Within transition-state theory on r2SCAN+rVV10, (cyclopentadienyl)tris(dimethylamido)hafnium adsorbed on a full inhibitor layer of (dimethylamino)dimethyl(octyl)silane (bound by SiMe2(nOct)(NMe2) → SiC12H28N* + ½ H2; 1.9 per nm²), less one molecule per cell, on pristine Ru(0001) (1.57 nm² cell) (remark: not checked against measurements; a better pose may have been missed; the inhibitors move aside, over an unknown barrier; the reference layer relaxed to a lower form; with estimated vibrations) is found to have an Arrhenius activation energy for molecular desorption (250 °C) of 1.33 eV, a log10 of the prefactor of molecular desorption in s⁻¹ at 250 °C of 19.1, a log10 of the rate constant for non-dissociative desorption in s⁻¹ at 150 °C of 3.3, a log10 of the rate constant for non-dissociative desorption in s⁻¹ at 250 °C of 6.3 and a log10 of the rate constant for non-dissociative desorption in s⁻¹ at 350 °C of 8.4.
Bis(ethylcyclopentadienyl)ruthenium adsorbed on a full inhibitor layer of iodoethane (bound by EtI → C2H5* + I*; 1.7 per nm²), less one molecule per cell, on bare TiN(100) (1.78 nm² cell) was studied in transition-state theory on optB88-vdW//r2SCAN+rVV10 (remark: not checked against measurements; with estimated vibrations), where its Arrhenius activation energy for molecular desorption (250 °C) equals 1.51 eV, its log10 of the rate constant for non-dissociative desorption in s⁻¹ at 150 °C equals 0.3, its log10 of the rate constant for non-dissociative desorption in s⁻¹ at 250 °C equals 3.7 and its log10 of the rate constant for non-dissociative desorption in s⁻¹ at 350 °C equals 6.0.
Trichloro(cyclopentadienyl)hafnium adsorbed on a full inhibitor layer of aniline (bound by aniline + OH* → C6H6N* + H2O; 4.2 per nm²), less one molecule per cell, on a-HfO2 with a surface OH coverage of 6.7 per nm² (1.19 nm² cell) was studied in transition-state theory on ωB97M-V//r2SCAN+rVV10 (remark: not checked against measurements; one patch of a glass that a learned potential made; with estimated vibrations), where its Arrhenius activation energy for molecular desorption (250 °C) equals 0.84 eV, its log10 of the rate constant for non-dissociative desorption in s⁻¹ at 150 °C equals 7.8, its log10 of the rate constant for non-dissociative desorption in s⁻¹ at 250 °C equals 9.7 and its log10 of the rate constant for non-dissociative desorption in s⁻¹ at 350 °C equals 11.0.
MoF6 adsorbed on a full inhibitor layer of butanal (bound by butanal → C4H7O* + ½ H2; 5.9 per nm²) on bare Mo(110) (1.54 nm² cell) was studied in transition-state theory on r2SCAN+rVV10 (remark: not checked against measurements; each molecule is taken to wait as the bound ion; the adsorbed precursor is ionized, so this holds only at about one per cell; with estimated vibrations), where its Arrhenius activation energy for molecular desorption (400 °C) equals 1.55 eV, its log10 of the prefactor of molecular desorption in s⁻¹ at 400 °C equals 15.3, its log10 of the rate constant for non-dissociative desorption in s⁻¹ at 250 °C equals 0.4, its log10 of the rate constant for non-dissociative desorption in s⁻¹ at 400 °C equals 3.7 and its log10 of the rate constant for non-dissociative desorption in s⁻¹ at 550 °C equals 5.8.
RuO4 adsorbed on bare Cu(100) (1.01 nm² cell) was studied in transition-state theory on rev-vdW-DF2//r2SCAN+rVV10 (remark: this method missed its lab check on desorption), where its Arrhenius activation energy for molecular desorption (250 °C) equals 2.57 eV, its log10 of the rate constant for non-dissociative desorption in s⁻¹ at 150 °C equals -14.5, its log10 of the rate constant for non-dissociative desorption in s⁻¹ at 250 °C equals -8.7, its log10 of the rate constant for non-dissociative desorption in s⁻¹ at 350 °C equals -4.7 and its log10 of the rate constant for non-dissociative desorption in s⁻¹ at 450 °C equals -1.9.
Within transition-state theory on r2SCAN+rVV10, dicarbonyl(methylcyclopentadienyl)(nitrosyl)molybdenum adsorbed on a full inhibitor layer of aniline (bound by aniline → C6H6N* + ½ H2; 2.7 per nm²) on bare W(110) (1.48 nm² cell) (remark: not checked against measurements; with estimated vibrations) is found to have an Arrhenius activation energy for molecular desorption (250 °C) of 0.78 eV, a log10 of the prefactor of molecular desorption in s⁻¹ at 250 °C of 17.9, a log10 of the rate constant for non-dissociative desorption in s⁻¹ at 150 °C of 8.6, a log10 of the rate constant for non-dissociative desorption in s⁻¹ at 250 °C of 10.4 and a log10 of the rate constant for non-dissociative desorption in s⁻¹ at 350 °C of 11.6.
HfCl4 adsorbed on a full inhibitor layer of aniline (bound by aniline → C6H6N* + H*; 2.7 per nm²) on bare amorphous Al2O3 (1.11 nm² cell) was studied in transition-state theory on HSE06-D3(BJ)//r2SCAN+rVV10 (remark: not checked against measurements; one patch of a glass that a learned potential made; with estimated vibrations), where its Arrhenius activation energy for molecular desorption (250 °C) equals 1.42 eV, its log10 of the rate constant for non-dissociative desorption in s⁻¹ at 150 °C equals 1.8, its log10 of the rate constant for non-dissociative desorption in s⁻¹ at 250 °C equals 5.0 and its log10 of the rate constant for non-dissociative desorption in s⁻¹ at 350 °C equals 7.2.
Within transition-state theory on rev-vdW-DF2//r2SCAN+rVV10, tricarbonyl(trimethylenemethane)ruthenium adsorbed on a full inhibitor layer of (dimethylamino)trimethylsilane (bound by SiMe3(NMe2) + H* → SiC3H9* + C2H7N; 2.8 per nm²), less one molecule per cell, on native cobalt oxide, modelled as wurtzite CoO(0001) with 5.7 bridging OH/nm² (1.40 nm² cell) (remark: not checked against measurements; this method nearly closes the oxide's gap; with estimated vibrations) is found to have an Arrhenius activation energy for molecular desorption (250 °C) of 0.52 eV, a log10 of the rate constant for non-dissociative desorption in s⁻¹ at 150 °C of 11.3 and a log10 of the rate constant for non-dissociative desorption in s⁻¹ at 250 °C of 12.5.